Formula	Space group	Theory	Result
WIr₃	Pmmn	r2SCAN meta-GGA	Fermi-level DOS including spin-orbit effects 0.55 per eV per atom; binding energy per atom relative to free atoms (SOC included) 7.02 eV/atom
Pd₉Si₂Sb	P4/mmm	r2SCAN meta-GGA	Fermi-level DOS including spin-orbit effects 0.32 per eV per atom
Pt₃Zn₂Al	P3̄m1	r2SCAN meta-GGA	Fermi-level DOS including spin-orbit effects 0.40 per eV per atom; binding energy per atom relative to free atoms (SOC included) 4.36 eV/atom
YTe	P63/mmc	r2SCAN+rVV10	Fermi-level DOS including spin-orbit effects 0.25 per eV per atom
Ca₃TaNb₃N₈	R3̄m	r2SCAN meta-GGA	Fermi-level DOS including spin-orbit effects 0.25 per eV per atom; binding energy per atom relative to free atoms (SOC included) 6.07 eV/atom
GdY₂PtAu₂In₃	Amm2	r2SCAN meta-GGA	Fermi-level DOS including spin-orbit effects 0.42 per eV per atom
Hf₂WAu	P4/mmm	r2SCAN meta-GGA	Fermi-level DOS including spin-orbit effects 0.76 per eV per atom
La₃Rh₇Sb₄	C2/m	r2SCAN meta-GGA	Fermi-level DOS including spin-orbit effects 0.53 per eV per atom